Calculations on a surface Ni atom (bonded to 4 Si, and to F of the adsorbate; 0.1 Å above the adsorbate-free surface's top heavy atom) beside intact adsorbed MoF6 on bare NiSi(010), in the setting Pnma, whose b is the shortest axis (coverage 0.89 per nm²) with PBEsol ΔSCF on r2SCAN+rVV10 geometries (remark: its lab check passed, but had no case like this; the thin slab distorts; the surface is metastable, as it has a lower form; partly dissociated, with a bond stretched by over 18%; at best metastable, as a reacted form is lower) yield a ΔBE(Ni 2p3/2) vs. the substrate peak of -0.94 eV.